According to r2SCAN, Al diffusion along the Ru(0001)/Ti-terminated TiN(111) coincidence interface (16:13 coincidence cell, rotation angle 13.9°, TiN strained by 0.3% and 0.3%) (remark: this method missed its lab check; an idealized interface) has a migration barrier of the pair of substitutional Al and a vacancy on Ru sites (along [2-1-10]) of 2.12 eV and a migration barrier of the pair of substitutional Al and a vacancy on Ru sites (along [01-10]) of 2.12 eV.